CaCo4LaP4 (P4/mmm) | r2SCAN | Js 0.23 T | degree of spin polarisation at the Fermi energy 13 %
AuSe3TlU (Cmcm) | r2SCAN+rVV10 | Js 0.15 T
As3Mn2Ni5 (Cmc2_1) | r2SCAN | Js 0.65 T | degree of spin polarisation at the Fermi energy -2 %
Cu3Mn4O12Th (Im-3) | r2SCAN+U | Js 0.64 T | degree of spin polarisation at the Fermi energy 100 % [expt.: saturation moment per atom 0.47 μB (perovskite-like, powder, neutron diffraction)]